Simulation summary

- TiWNi2Si2 (space group P21/m): GAM DOS near EF (about ±0.4 eV) 0.614 states/eV per atom
- La6Ir2PtNi (space group R3), Pd substituting for Pt, 1 in 4: r2SCAN+SOC DOS near EF (about ±0.4 eV) 0.751 states/eV per atom
- La2InBi5 (space group Cmmm): BEEF-vdW DOS near EF (about ±0.4 eV) 0.637 states/eV per atom
- CaRu4Sn6 (space group I-42m): vdW-DF3-opt1 DOS near EF (about ±0.4 eV) 0.702 states/eV per atom
- Ag2Ca4Sr (space group #11), neutral Ag vacancy defect (next to 6 Ca and 3 Sr), 28 atoms per supercell: DFT-HSE06 DOS near EF (about ±0.4 eV) 0.718 states/eV per atom
- C5HfTi3W (space group #160), neutral Ti antisite on the W site, 40 atoms per supercell: DFT-HSE06 DOS near EF (about ±0.4 eV) 0.171 states/eV per atom
- AsLaNiRhSn (space group #129), neutral As vacancy defect, 30 atoms per supercell: DFT-HSE06 DOS near EF (about ±0.4 eV) 0.452 states/eV per atom
- ZrTiPd (space group P4/mmm), neutral Ti vacancy, 54-atom cell: DFT-PBEsol DOS near EF (about ±0.4 eV) 0.868 states/eV per atom